Simulation summary

## Sc4Ru2PdGa (R-3m), (11-20) surface, 4.5 Å film
WC results
computed bandgap energy: 0.00 eV

## VMn2Co (Fm-3m)
MACE-MPA-0 (machine-learned potential) results
remark: without LO-TO splitting
ω_max(Γ): 212 cm^-1